At the r2SCAN, harmonic level, BaMgSi (Pnma) shows a mean force constant of Ba by r2SCAN of 62 N/m.
According to Boltzmann equation in PET-MAD, on a structure that the potential relaxed and DFT didn't, Li2GeS3 (Cmc2_1) (temperature: 300) has a share of the lattice thermal conductivity that is tunnelling between modes at 300 K by the Boltzmann equation in a learned potential of 3 %, a share of the heat-carrying phonons' scattering that is by four-phonon collisions at 300 K by the Boltzmann equation in a learned potential of 14 % and a free path beyond which half of the heat is carried at 300 K by the Boltzmann equation in a learned potential of 43.1 nm.
According to r2SCAN, of the electrons alone, at long wavelengths, double perovskite ScSr2SbO6 (P2_1/c) has a refractive index of 1.974 and a birefringence of 0.009.
At the GW (G0W0 from r2SCAN) level, InGaS2 (P21/m) (start: r²SCAN) shows a calculated band gap of 2.5 eV.
At the r2SCAN+rVV10 level, K3Pd2AuH7 (P4/mmm) shows a volume of 13 Å³/atom.
At the hybrid DFT (HSE06) level, Ti2ThO6 (P-31m) shows a static permittivity of 41.
According to hybrid DFT (HSE06), Li2SiS3 (Cmc21) has a net moment of 0.0 μB/atom.
According to r2SCAN+rVV10, AgAsSe2 (Cc) has a net moment of 0.0 μB/atom.
At the hybrid DFT (HSE06) level, CsInMo2O8 (P-3m1) shows a calculated band gap of 5.8 eV.
At the r2SCAN+D3 level, NaNH2 (Pmmn) shows an energy of formation of -0.4 eV/atom. As measured, NaNH2 (Fddd) has a formation enthalpy of -118.8 kJ/mol (298 K).
At the derived from HSE06 and from r2SCAN's bands fitted to HSE06's (with spin-orbit coupling) level, Be2CuBS4 (Pmn2_1) shows a calculated band gap with spin-orbit coupling of 3.69 eV.
According to DFT (r2SCAN), Pt6LaB2 (P6/mmm) has an energy of formation of -0.8 eV/atom.
According to r2SCAN+rVV10, NiLi2P2 (Cmcm) has a volume of 17 Å³/atom.
At the DFT (r2SCAN) level, Hg3IrTm4 (Im-3m) (remark: 4f moments left out) shows a net moment of 0.0 μB/atom.
At the r2SCAN+rVV10 level, Cs2KSc3Hf2S10 (C2/m) (remark: without LO-TO splitting) shows a top optical phonon of 368 cm-1.
At the DFT (PBEsol) level, Er5Sc11O24 (P-1) shows a density of 5.71 g/cm³.